According to SevenNet-l3i5 (machine-learned potential), In4NAs3 [Cmmm] has a formation energy from the elements of 0.14 eV/atom.
At the revPBE level, FeMo [Pm-3m] shows a total magnetic moment per atom of 1.02 μB per atom.